First-principles data

Within DFT-LDA, Zr4Fe2As3 (Amm2) is found to have a density of electronic states g(E) within roughly 0.4 eV on either side of the Fermi level of 0.811 states/eV per atom, a near-EF spin polarization of -30.73 % and a largest local spin magnetic moment μ_spin of 1.599 μ_B.